Simulation summary

PBEsol gives SmAuO₃ (Pm3̄m, No. 221) a net magnetic moment μ of 1.1 μ_B/atom.
HSE06 gives a 2D slab of CrAsS₄ a net magnetic moment μ of 0.4 μ_B/atom.
optPBE-vdW predicts that FeInF₆ (R3̄m, No. 166) (remark: not the ground state) has a net magnetic moment μ of 0.6 μ_B/atom.
PBEsol+SOC predicts that HfFe₂Al (Fm3̄m, No. 225) (-2% uniaxial strain along [110]) has a net magnetic moment μ of 0.2 μ_B/atom.
PBEsol predicts that Cr3AgO8 (C2/m) has a net magnetic moment μ of 0.2 μ_B/atom.
PBEsol gives BaFeO₂H (P4/mmm, No. 123) (spins 120° spiral) a net magnetic moment μ of 0.0 μ_B/atom.
HSE06 predicts that A-type terbium(III) oxide has a net magnetic moment μ of 2.4 μ_B/atom.
MS-PBEl predicts that Fe₃As (Pm3̄n, No. 223) has a net magnetic moment μ of 1.9 μ_B/atom.
r2SCAN-L gives Y₂CoMoO₆ (R3̄, No. 148) (remark: not the ground state) a net magnetic moment μ of 0.3 μ_B/atom.
PBEsol predicts that Co₂PtSiGe (Amm2, No. 38) (at 2 GPa) has a net magnetic moment μ of 0.0 μ_B/atom.
r²SCAN gives Ir₂Co₃PtAl₂ (Pmmm, No. 47) (+0.5% biaxial strain in the (001) plane) a net magnetic moment μ of 0.8 μ_B/atom.
PBEsol gives K2MnF5 (P4/mmm) (remark: not the ground state) a net magnetic moment μ of 0.5 μ_B/atom.